Computed values

HISS gives an O vacancy with 2 N in place of 2 O beside it near the interface of amorphous HfO2 on amorphous InGa3Zn2O8 (0.2 Å into the amorphous HfO2 from interface 1) (remark: one site in one model; a nearby site is lower; a lower state of another sort isn't counted; includes a wider rearrangement of the stack; the same calculation in HSE06 missed its lab check) a (+6/+5) charge transition level above the a-InGa<sub>3</sub>Zn<sub>2</sub>O<sub>8</sub> VBM of 1.73 eV.